Simulation summary

When Ga on Mo's site in 2H-MoS2 (P63/mmc) is calculated with r²SCAN+rVV10 (remark: this charge state isn't settled), the nearest-neighbor Ga-S distance (charge state -1) is 2.43 Å and the off-center displacement of Ga (charge state -1) is 0.04 Å.